Simulation summary

At the PBEsol + Kubo-Greenwood level, randomly placed Al atoms on Ni sites in Ni3Al (space group Pm-3m) (12.0 per 100 lattice sites, or 16% of the Ni sites, begun with parallel moments, atoms at rest, averaged over directions, two spin channels in parallel) (remark: spin-orbit coupling, which is left out, would probably raise it; any ferromagnetism of this host is weak, and may not be real) shows a residual resistivity ρ_0 of 143 micro-ohm cm and a residual resistivity per unit defect concentration of 12 μΩ cm per % of sites.

According to RPBE, diffusion of the Si self-interstitial along the coincidence interface of tetragonal WSi2(110) with Si-terminated 3C-SiC(111) (domain-matched at 4:9 surface unit cells, 0.2° twist, SiC carrying strains of -1.7% and -2.5%) (remark: the same calculation in r2SCAN missed its lab check; an idealized interface) has an E_seg relative to the same defect in bulk WSi2 (negative = bound) of -3.34 eV.

At the transition-state theory on r²SCAN+rVV10 level, the reaction O-Zr(NMe2)3* + H2O → O-Zr(NMe2)2(OH)* + HNMe2 (co-reactant's ligand exchange; following O-H* + Zr(NMe2)4 → O-Zr(NMe2)3* + HNMe2; the grafted Zr is bonded to two O and one OH of the surface) on hydroxylated HfO2(001) of the monoclinic phase, with 7.6 bridging OH groups per nm² (lateral cell size 1.06 nm²) (remark: this method missed its lab check on barriers; a higher saddle may lie on the way; a lower path may exist; the barrier may be largely the molecule's release from another site) shows a decadic logarithm of the rate of passage over the barrier (s⁻¹ per empty site) starting from gas at 1 Torr and 400 °C of 4.8, a log10 surface reaction rate constant (s⁻¹, from the adsorbed state, 100 °C) of 4.7, a log10 surface reaction rate constant (s⁻¹, from the adsorbed state, 200 °C) of 6.5, a log10 surface reaction rate constant (s⁻¹, from the adsorbed state, 300 °C) of 7.7 and a log10 surface reaction rate constant (s⁻¹, from the adsorbed state, 400 °C) of 8.5.

At the HSE06 on r²SCAN geometries level, an O atom (bonded to 4 In; 3.02 Å from the defect) at interstitial H (charge -1; as a hydroxyl; nearest metals Zn at 2.2 Å, In at 2.3 Å, In at 2.4 Å, In at 2.6 Å and Zn at 2.7 Å) in In-Zn-O in the amorphous phase (In:Zn at. ratio 2:1) (remark: such values missed their lab check; a learned potential made the glass; it may ionize in a larger cell; metals trap two of the electrons, and in HSE06 such forms are almost never as stable as charge +1; includes a lasting rearrangement of the glass) shows a C_Q(¹⁷O) of 3.41 MHz.